Calculated properties

GaInO3 II, uniaxially strained by -1.5% along [11-20] / PET-OMat-S (machine-learned potential) / energy relative to the unstrained cell 1.451 meV/atom / uniaxial stress, positive in tension -2.654 GPa
rhombohedral HfS6Sn2 (R-3, no. 148) / optB88-vdW / volume 24 Å³/atom